Simulation summary

At the r2SCAN ΔSCF level, Ir_i in α-gallium nitride (charge +3, atom: Ir with 6 N at 2.17 to 2.22 Å and 6 Ga at 2.33 to 2.78 Å, part of the defect) (remark: such values missed their lab check, which had only other elements; the frozen core may make Ir's shifts too large) shows an Ir 4f core-level shift with respect to the iridium interstitial in the +1 charge state of 2.23 eV, an initial-state Ir 4f binding-energy shift with respect to the Ir interstitial with charge +1 of 2.25 eV and a final-state component of the Ir 4f CLS (vs. Ir_i with q = +1) of -0.02 eV.